Calculated properties

## HSnPO₃ [Cc, no. 9], atomically thin sheet, layer count 2
HSE06@PBE results
computed minimum direct band gap: 4.983 eV